4-atom Mo cluster on TiN(111) terminated by a complete O layer at the positions of the next N layer, unreacted with the surface; DFT-PBEsol (remark: the same calculation in r2SCAN+rVV10 missed its lab check; an idealized termination); energy of the heaped or upright form less the flat-lying form: -0.28 eV
5-atom W cluster on a free-standing MoS2 monolayer with 1/16 of the top-layer S atoms removed, unreacted with the surface; DFT-PBEsol (remark: the same calculation in r2SCAN+rVV10 missed its lab check; rests on an intact structure that is metastable against reacting with the surface; the flat form isn't level); energy of the heaped or upright form less the flat-lying form: -2.49 eV
4-atom Ag cluster on Ru(0001), with a full layer of H in fcc hollows, unreacted with the surface; DFT-PBEsol (remark: the same calculation in r2SCAN+rVV10 missed its lab check); energy of the heaped or upright form less the flat-lying form: -0.22 eV
Cu_3/SiO2(101) (α-cristobalite, 4.9 Si-CH3 nm⁻²), unreacted with the surface; DFT-PBEsol (remark: the same calculation in r2SCAN+rVV10 missed its lab check; the flat form isn't level); energy of the heaped or upright form less the flat-lying form: -0.20 eV
supported Pt_6 cluster on bare α-Al2O3(0001), unreacted with the surface; r²SCAN+rVV10 (remark: this method missed its lab check; the flat form may be barely stable, or a saddle; the flat form isn't level); energy of the heaped or upright form less the flat-lying form: -0.11 eV
cluster of 2 Pt atoms on Cu(100), unreacted with the surface; r²SCAN+rVV10 (remark: this method missed its lab check); energy of the heaped or upright form less the flat-lying form: 2.92 eV
cluster of 4 Rh atoms on Ag(111), unreacted with the surface; RPBE (remark: the same calculation in r2SCAN+rVV10 missed its lab check; its magnetic state differs between methods); energy of the heaped or upright form less the flat-lying form: 0.71 eV
Cu_4 on bare Si(100)-p(2×2) featuring buckled surface dimers, no passivation, unreacted with the surface; HSE06+D3(BJ)//r²SCAN+rVV10 (remark: the same calculation in r2SCAN+rVV10 missed its lab check; an atom lies within the surface); energy of the heaped or upright form less the flat-lying form: 0.66 eV
adsorbed Au2 cluster on otherwise adsorbate-free wurtzite ZnO(10-10), unreacted with the surface; rev-vdW-DF2 (remark: the same calculation in r2SCAN+rVV10 missed its lab check); energy of the heaped or upright form less the flat-lying form: 0.73 eV
cluster of 4 Bi atoms on adsorbate-free tetragonal W2N(001) isostructural with β-Mo2N, unreacted with the surface; DFT-PBEsol (remark: the same calculation in r2SCAN+rVV10 missed its lab check; the surface is metastable, as it has a lower form); energy of the heaped or upright form less the flat-lying form: 3.43 eV
Mo_5/ZrN(100) (clean surface), unreacted with the surface; DFT-PBEsol (remark: the same calculation in r2SCAN+rVV10 missed its lab check); energy of the heaped or upright form less the flat-lying form: -0.52 eV
cluster of 5 Mo atoms on Ta(110), unreacted with the surface; RPBE (remark: the same calculation in r2SCAN+rVV10 missed its lab check); energy of the heaped or upright form less the flat-lying form: 1.13 eV
a 4-atom Ag cluster on bare InP(110), unreacted with the surface; HSE06+D3(BJ)//r²SCAN+rVV10 (remark: the same calculation in r2SCAN+rVV10 missed its lab check; an atom lies within the surface; the flat form isn't level); energy of the heaped or upright form less the flat-lying form: -0.10 eV
Ni_3 cluster on graphene, unreacted with the surface; r²SCAN+rVV10 (remark: this method missed its lab check); energy of the heaped or upright form less the flat-lying form: -0.52 eV
Mo_6 cluster on monolayer MoSe2, unreacted with the surface; DFT-PBEsol (remark: the same calculation in r2SCAN+rVV10 missed its lab check; rests on an intact structure that is metastable against reacting with the surface); energy of the heaped or upright form less the flat-lying form: -2.49 eV
Mo_5 on θ-TaN(0001) terminated by 1 ML NH at the next N sites, unreacted with the surface; DFT-PBEsol (remark: the same calculation in r2SCAN+rVV10 missed its lab check; a much lower form may have been missed; rests on an intact structure that is metastable against reacting with the surface; an idealized termination); energy of the heaped or upright form less the flat-lying form: -3.39 eV